DFT results

compound & case & theory & remark & result \\
\hline
H interstitial near the amorphous Al$_{2}$O$_{3}$/amorphous Si$_{3}$N$_{4}$ interface & d = 2.4 Å from interface 2 into a-Si$_{3}$N$_{4}$, bonding: 1 N (q = +1), 1 Si (q = -1) & TASK & one site in one model; a metastable level in HSE06; not converged with the cell's size; its depth differs with its charge; the same calculation in HSE06 missed its lab check & (+1/0) charge transition level above the a-Si$_{3}$N$_{4}$ VBM 3.89 eV \\
Si interstitial near the SiO$_{2}$/Si$_{3}$N$_{4}$ interface & d = 6.6 Å from interface 2 into the a-Si$_{3}$N$_{4}$, bonded to 4 N (charge +4), bonded to 1 H, 2 N and 1 Si (charge -2) & HSE06 & one site in one model; a metastable level; its rebonding leaves an atom further out short of a bond; the defect moves or rebonds away from this site; not converged with the cell's size; this method missed its lab check & (+2/+1) charge transition level above the a-Si$_{3}$N$_{4}$ VBM 2.13 eV; trap level (+2/+1) below E$_{C}$ of a-Si$_{3}$N$_{4}$ 2.31 eV; (+2/+1) charge transition level above the a-SiO$_{2}$ VBM 4.47 eV; trap level (+2/+1) below E$_{C}$ of a-SiO$_{2}$ 3.00 eV; (+1/0) charge transition level above the a-Si$_{3}$N$_{4}$ VBM 1.71 eV; trap level (+1/0) below E$_{C}$ of a-Si$_{3}$N$_{4}$ 2.73 eV \\